Calculated properties

In3GaN4 (P-43m) by r²SCAN -> E_form -0.2 eV/atom
tetragonal Ti2Cs2GeO7 (P-42_1m, #113) by r2SCAN+rVV10 -> calculated density 3.99 g cm⁻³, cohesive energy E_c 5.61 eV/atom
Ag2SiP2 (I-42d) by r2SCAN+rVV10 -> calculated density 5.60 g cm⁻³, ΔE vs. competing phases -5 meV atom⁻¹, cohesive energy E_c 3.76 eV/atom
monoclinic ScCuSeS (C2/m, #12) by HSE -> calculated band gap E_g 1.8 eV
hexagonal Cs2Mo3O12Se (P6_3, #173) by r2SCAN, for one domain at 0 K -> unsigned longitudinal piezoelectric modulus d in the c direction 14.2 pC/N
hexagonal Rh3LuB2 (P6/mmm, #191) by GGA-PBE -> lowest Drude plasma frequency in any crystal direction 2.64 eV, largest principal plasma frequency 7.31 eV, Fermi velocity (RMS average) 5.53 10⁵ m/s, ρλ figure of merit 12.9 10⁻¹⁶ Ω m², ρλ along the best axis 5.8 10⁻¹⁶ Ω m², ρ_0λ along the worst transport axis 32.9 10⁻¹⁶ Ω m²
trigonal WTa2K2O9 (P3m1, #156) by r²SCAN -> calculated density 6.94 g cm⁻³, ΔE vs. competing phases 39 meV atom⁻¹, cohesive energy E_c 6.39 eV/atom
hexagonal AgPt (P6_3/mmc, #194) by r²SCAN -> calculated band gap E_g 0.0 eV